Simulation summary

1. SnGe (Fmmm), neutral carbon interstitial (C$_{i}$), (001) biaxial strain ε = +3%, 36-atom cell, Sn-rich limit: MACE-MPA-0 (machine-learned potential) defect formation enthalpy ΔH$_{f}$ 2.06 eV
2. CrMoCN (Pmm2), neutral molybdenum antisite on the chromium site (MoCr), 32-atom supercell, referenced to the pure elements: PBE defect formation enthalpy ΔH$_{f}$ -0.05 eV
3. Y2Sc2InN5 (R3m), neutral Sc-on-Y antisite (site 1 of 2), 30-atom cell, from the pure elements: MACE-MPA-0 (machine-learned potential) defect formation enthalpy ΔH$_{f}$ -0.41 eV
4. LaCrO3 (R-3c), neutral Cr vacancy, 30-atom cell, from the pure elements: PBE defect formation enthalpy ΔH$_{f}$ 3.92 eV
5. LiYS$_{2}$ (R-3m), neutral sulfur vacancy (VS), 28-atom supercell, referenced to the pure elements: PBE defect formation enthalpy ΔH$_{f}$ 4.53 eV
6. pyrochlore cadmium pyroantimonate, neutral oxygen vacancy (VO) (4-fold site), 44-atom supercell, referenced to the pure elements: PBEsol+D3(BJ) (remark: doubtful: it includes the strain energy of another functional's geometry) defect formation enthalpy ΔH$_{f}$ 3.31 eV
7. Hf$_{2}$TiCN$_{2}$ (Imm2), neutral titanium antisite on the hafnium site (TiHf) (site 2 of 2), 30-atom supercell, referenced to the pure elements: PET-MAD-S 1.6 (machine-learned potential) defect formation enthalpy ΔH$_{f}$ 0.05 eV
8. B$_{2}$AlAsSb$_{2}$ (P3m1), neutral antimony antisite on the arsenic site (SbAs), 24-atom supercell, referenced to the pure elements: PET-OMat-S (machine-learned potential) defect formation enthalpy ΔH$_{f}$ 1.39 eV